1. InAl$_{5}$As$_{5}$Sb (Cm), with the lattice vectors of InAl$_{5}$P$_{5}$Sb: GW (G₀W₀@HSE06) theoretical smallest direct gap 1.830 eV
2. WMoAs2Br2 (P3m1, no. 156), +2% biaxial strain in the (0001) plane: GW (G₀W₀@PBEsol) theoretical smallest direct gap 1.145 eV
3. HfPoSe$_{4}$ (P2/m): TASK theoretical smallest direct gap 1.932 eV
4. HfTi3Si2C6 (P3m1), +1.6% uniaxial strain along [11-20]: B3PW91 theoretical smallest direct gap 1.893 eV
5. O1-NiO2 (P-3m1): HSE06+D3(BJ) theoretical smallest direct gap 2.579 eV
6. Hf3SSe3Te2 (Cm), +1.6% biaxial strain in the (100) plane, other dimensions held: MGGAC theoretical smallest direct gap 0.861 eV
7. LiAs$_{3}$O$_{8}$ (C2/m), -1.5% (001) biaxial strain: GW (G₀W₀@HSE06) theoretical smallest direct gap 4.862 eV
8. CaSnS$_{3}$ (Cmcm): r2SCAN meta-GGA theoretical smallest direct gap 0.929 eV [experiment: CaSnS3 (orthorhombic, Pnma): band gap = 1.72 eV (film)]
9. CaPb$_{2}$Te$_{3}$ (Immm): DD-RSH-CAM theoretical smallest direct gap 1.736 eV
10. Hg$_{5}$ZnSTe$_{5}$ (P3m1), with the lattice vectors of Cd$_{5}$ZnSTe$_{5}$: r2SCAN+SOC (remark: doubtful: the gap is so narrow that the bands may be crossed or inverted) theoretical smallest direct gap 0.090 eV
11. YBrClI (P$\bar{1}$): DFT-LDA theoretical smallest direct gap 2.469 eV
12. ordered Si$_{0.375}$Ge$_{0.625}$ (R3m), +3% (0001) biaxial strain: B3PW91 theoretical smallest direct gap 0.913 eV
13. Sc6AsN5 (P31m): DD-r2SCANH theoretical smallest direct gap 3.014 eV
14. PbZnSSe (Cm): HSE06 hybrid DFT theoretical smallest direct gap 1.871 eV
15. Bi3SbSe2Te4 (Pm), -1% biaxial strain in the (010) plane: GW (G₀W₀@r2SCAN) theoretical smallest direct gap 0.474 eV
16. PbMg$_{5}$Se$_{6}$ (C2/m): HSE06 hybrid DFT theoretical smallest direct gap 3.193 eV
17. CHP$_{5}$O$_{3}$ (Cc): GW (G₀W₀@LDA) theoretical smallest direct gap 1.992 eV
18. Al4InP2Sb3 (Imm2): revPBE0 theoretical smallest direct gap 2.180 eV
19. CsScTe$_{2}$ (P6$_{3}$/mmc), with the lattice vectors of RbScTe$_{2}$: mTASK theoretical smallest direct gap 2.505 eV
20. As$_{4}$SO$_{7}$ (P$\bar{1}$): sX-LDA theoretical smallest direct gap 3.900 eV
21. ordered Hg$_{0.2}$Mg$_{0.8}$Se$_{0.4}$Te$_{0.6}$ (R3m): evGW0@r2SCAN theoretical smallest direct gap 1.859 eV
22. C$_{14}$H$_{24}$Sn$_{2}$ (C2/m), with the lattice vectors of C$_{14}$H$_{24}$Ge$_{2}$: rVV10 theoretical smallest direct gap 4.261 eV
23. ordered Sr$_{0.5}$Ca$_{0.5}$Cu$_{2}$O$_{3}$ (P2$_{1}$/m): r2SCAN0 (remark: doubtful) theoretical smallest direct gap 1.187 eV
24. ReSTe (F$\bar{4}$3m), +2% (111) biaxial strain: HSE06 hybrid DFT theoretical smallest direct gap 0.866 eV
25. MgSnSb$_{2}$O$_{8}$ (C2/m): r2SCAN-L theoretical smallest direct gap 0.953 eV
26. CsLaSeTe (R3m): HSEsol theoretical smallest direct gap 2.802 eV
27. Bi$_{3}$S$_{3}$O$_{2}$ (I4/mmm), under 4 GPa: HSE06+D3 theoretical smallest direct gap 0.524 eV
28. C$_{8}$H$_{7}$ClO$_{2}$Ru (P$\bar{1}$): B1WC theoretical smallest direct gap 3.986 eV
29. ordered Cd$_{0.375}$Zn$_{0.625}$Te (R3m), under 1.5 GPa: PBEsol+D3 theoretical smallest direct gap 0.858 eV
30. C$_{3}$H$_{6}$S (P2$_{1}$/c): OFR2 theoretical smallest direct gap 1.888 eV
31. C$_{4}$H$_{6}$N$_{2}$O$_{4}$ (P$\bar{1}$), under 1 GPa: rVV10 theoretical smallest direct gap 2.942 eV
32. ordered Zr$_{0.5}$Ti$_{0.5}$SeHBr (R3m), -2.25% (0001) biaxial strain: evGW0@PBEsol theoretical smallest direct gap 3.009 eV